Simulation summary

Formula  Space group  Theory  Formation enthalpy [eV atom⁻¹]
WAl  P4/nmm  r²SCAN  -0.1
RbAgH2Br4  I222  PET-MAD-S 1.6+D3(BJ) (machine-learned potential)  -0.9